First-principles data

## non-crystalline GeSe2, reaction Se-Se + H2 → Se-H + H-Se of one molecule with one Se-Se bond, at one 2.31 Å bond picked for a low transition state and for a low product, with the attacked Se bonded to 1 Se and 1 Ge, and the leaving Se to 1 Se and 1 Ge at an angle of 100° to the bond
rev-vdW-DF2 on r2SCAN+rVV10 geometries results
remark: not checked against measurements; a learned potential made the glass
relative energy ΔE of the reactant complex (free gas + empty glass = 0): -0.11 eV

## amorphous SiC:H with a hydrogen content of 42 at.% (simulation cell Si40C44H60), reaction Si-C + CH3OH → Si-OCH3 + H-C of one molecule with one Si-C bond, at one 1.88 Å bond picked as typical, with the attacked Si bonded to 3 C and 1 Si, and the leaving C to 2 H and 2 Si at angles of 101°, 113° and 116° to the bond
r2SCAN on r2SCAN+rVV10 geometries results
remark: not checked against measurements; the glass is a bond-switching model
relative energy ΔE of the reactant complex (free gas + empty glass = 0): 0.36 eV